Compound  Space group  System  Method  Result
Ag2InAlO4  P-3m1  -  DD-RSH-CAM with spin-orbit coupling  computed band gap 2.75 eV
Hf$_{2}$N$_{3}$Y  P$\bar{3}$m1  (0001) facet  r²SCAN  vacuum work function 3.61 eV
Co$_{2}$MnNb  Fm$\bar{3}$m  -  r²SCAN  mean linear thermal expansion coefficient at 300 K within the full quasi-harmonic approximation (r2SCAN) 7.9 ppm/°C; degree of cancellation of the positive thermal expansivity contribution by negative-γ phonon modes at T = 300 K (r2SCAN meta-GGA) 0.00 %
AsNdSe  Pnma  -  r2SCAN+rVV10  enthalpy of formation -1.72 eV per atom